First-principles data

crystal, symmetry, system, theory, remark, orientationally averaged effective hole mass (harmonic average) [m₀]
TaNb2VO10, Pm, -0.75% uniaxial strain along [100], PBE+D3(BJ), doubtful, 2.279